HSE06 predicts that Y<sub>3</sub>ONS<sub>2</sub> (space group C2/m) has a cell volume per atom of 19.3 Å^3/atom. HSEsol predicts that Bi<sub>3</sub>PdTa<sub>12</sub>O<sub>36</sub> (space group P1) has a cell volume per atom of 12.6 Å^3/atom.